Calculated properties

- magnesium- and silicon-codoped wurtzite AlN, with 16.7% and 16.7% of cation sites occupied, respectively, (0001) film, biaxial strain ε = -2%, one Al32Mg8Si8N48 quasirandom cell, no domain walls: LDA (remark: not checked against measurements) piezoelectric coefficient e33 1.22 C/m2, piezoelectric coefficient e31 -0.76 C/m2, piezoelectric coefficient e15 -0.51 C/m2, e31,eff of a substrate-clamped thin film -1.11 C/m2